compound  symmetry  system  functional  result
Te3SeO8  C2  at 4 GPa  GGA-PBEsol  lowest optical phonon at the zone centre (negative if imaginary) 62.99 cm⁻¹
Cd3Be3Se4Te2  P3m1  -  PET-MAD-S 1.6 (machine-learned potential)  lowest optical phonon at the zone centre (negative if imaginary) 26.87 cm⁻¹
Ca2PdAu  Fm-3m  +1% biaxial strain parallel to (110), zero out-of-plane strain  PET-OMat-S (machine-learned potential)  lowest optical phonon at the zone centre (negative if imaginary) 42.09 cm⁻¹
MgNb2Rh3  P4/mmm  -  r2SCAN meta-GGA  lowest optical phonon at the zone centre (negative if imaginary) 84.71 cm⁻¹
orthorhombic NiGe  Pnma  -1% biaxial strain in the (001) plane  r2SCAN meta-GGA  lowest optical phonon at the zone centre (negative if imaginary) 105.3 cm⁻¹
Ga3B2As5  R3m  -  r2SCAN meta-GGA  lowest optical phonon at the zone centre (negative if imaginary) 51.82 cm⁻¹; mean lattice thermal conductivity at 300 K 26.09 W/(m K); lattice thermal conductivity across the c axis at 300 K 29.75 W/(m K); mean lattice thermal conductivity at 300 K with a single isotope of each element 26.77 W/(m K)
Ag2HgSnS4  I-42m  -  GGA-PBEsol  lowest optical phonon at the zone centre (negative if imaginary) 27.06 cm⁻¹
Hf2TiN2  R-3m  -  r2SCAN meta-GGA  lowest optical phonon at the zone centre (negative if imaginary) 87.53 cm⁻¹
GaN  -  under biaxial strain of +1% in the (10-10) plane  PET-MAD-S 1.6 (machine-learned potential)  lowest optical phonon at the zone centre (negative if imaginary) 141.7 cm⁻¹
Ga3AlP2As2  Pmm2  at 1.5 GPa  r2SCAN meta-GGA  lowest optical phonon at the zone centre (negative if imaginary) 73.90 cm⁻¹; mean electronic relative permittivity 9.495; long-wavelength refractive index (mean over directions) 3.081
Ga3AlAs4  Cm  -  MACE-MPA-0 (machine-learned potential)  lowest optical phonon at the zone centre (negative if imaginary) 56.30 cm⁻¹
rock-salt ZnO  -  under uniaxial strain of -0.5% in the [001] direction  PET-OMat-S (machine-learned potential)  lowest optical phonon at the zone centre (negative if imaginary) 204.0 cm⁻¹
Ba4N2FBr  R-3m  -  r2SCAN meta-GGA  lowest optical phonon at the zone centre (negative if imaginary) 26.93 cm⁻¹
Mg3Rh2Cu  Cmmm  -  HSE06 hybrid DFT  lowest optical phonon at the zone centre (negative if imaginary) 82.14 cm⁻¹
ZrS2  R-3m  -1% biaxial strain in the (0001) plane  r²SCAN+D3(BJ)  lowest optical phonon at the zone centre (negative if imaginary) 20.80 cm⁻¹
MgLa3O  Pm-3m  -  MACE-MPA-0 (machine-learned potential)  lowest optical phonon at the zone centre (negative if imaginary) 47.58 cm⁻¹